Computed values

Q: What does r²SCAN+rVV10 give for AgSb2S3Br [P21/m]?
A: The computed band gap is 1.4 eV.